First-principles data

Formula; Symmetry; System; Method; G₀W₀(r²SCAN) bandgap [eV]; Smallest same-spin direct gap from G0W0 on top of r²SCAN [eV]; CBM spin splitting (G0W0, r²SCAN starting point) [eV]; VBM spin splitting from G0W0 with an r2SCAN starting point [eV]
CoCrO4Sc; Imma; start: r²SCAN; G0W0@r2SCAN; 2.71; 2.71; 0.60; 1.22